Calculated properties

r2SCAN predicts that SnPbGe4S2Te4 (space group Cm) (-1.5% biaxial strain in the (001) plane) has a lowest zone-centre optic mode frequency (negative when imaginary) of 40.83 cm-1.